Simulation summary

| formula | system | functional | remark | defect–wall interaction energy, with attraction counted as positive [eV] | magnitude of the energy change of the defect from one domain to the other [eV] |
|---|---|---|---|---|---|
| Hf in place of Al at the 180° domain wall on (11-20) in wurtzite AlN | the armchair inversion boundary, charge +1, one defect per 107 Å² of wall | HSE06 on r2SCAN+rVV10 geometries | not checked against measurements; uncorrected for its images' field, which can attract the wall | 0.028 | 0.000 |
| hafnium substituted on the zirconium site at the 180° domain wall on (100) in ferroelectric Pca2_1 ZrO2 | with the tetragonal pattern reversed and the polar layers in register, charge 0, defect at (0, 0, 0) of the non-polar parent's cell, one defect per 51 Å² of wall | HSE06 on r2SCAN+rVV10 geometries | not checked against measurements | 0.004 | 0.000 |
| Y in place of Al at the 180° domain wall on (10-10) in wurtzite AlN | the zigzag inversion boundary IDB*, charge 0, one defect per 185 Å² of wall | HSE06 on r2SCAN+rVV10 geometries | not checked against measurements | 0.096 | 0.000 |
| gadolinium substituted on the zirconium site at the 180° domain wall on (100) in ferroelectric Pca2_1 ZrO2 | with the tetragonal pattern reversed and the polar layers in register, charge -1, defect at (0, 0, 0) of the non-polar parent's cell, one defect per 51 Å² of wall | HSE06 on r2SCAN+rVV10 geometries | not checked against measurements; uncorrected for its images' field, which can attract the wall | 0.170 | 0.000 |
| yttrium substituted on the hafnium site at the 180° domain wall on (100) in ferroelectric Pca2_1 HfO2 | with the tetragonal pattern reversed and the polar layers in register, charge -1, defect at (0, 0, 0) of the non-polar parent's cell, one defect per 51 Å² of wall | PBEsol on r2SCAN+rVV10 geometries | not checked against measurements; uncorrected for its images' field, which can attract the wall | 0.126 | 0.002 |
| aluminum substituted on the hafnium site at the 180° domain wall on (010) in ferroelectric Pca2_1 Hf0.5Zr0.5O2 | with the tetragonal pattern reversed and the polar layers in register, which is locally Pbca, cations ordered in planes that alternate along c, at +1% biaxial strain across the polar axis, charge -1, defect at (0, 0, 0) of the non-polar parent's cell, one defect per 53 Å² of wall | r2SCAN on r2SCAN+rVV10 geometries | not checked against measurements; uncorrected for its images' field, which can attract the wall | 0.001 | 0.001 |
| wurtzite AlN with Ta replacing Al at the 180° domain wall on (10-10) | zigzag-type IDB*, defect charge state +2, defect coverage of one per 93 Å² of wall | LDA on r2SCAN+rVV10 geometries | not checked against measurements; uncorrected for its images' field, which can attract the wall | 0.112 | 0.000 |
| O-site vacancy at the (010)-plane 180° domain wall in Pca2₁ orthorhombic HfO2 | Pbca-like boundary, tetragonal distortion in antiphase, polar layers in registry, net defect charge 0 e, at reduced coordinates (0.25, 0.75, 0.25) of the nonpolar parent phase, 3-fold O site, one defect every 106 Å² of boundary | r2SCAN+rVV10 | not checked against measurements | 0.012 | 0.000 |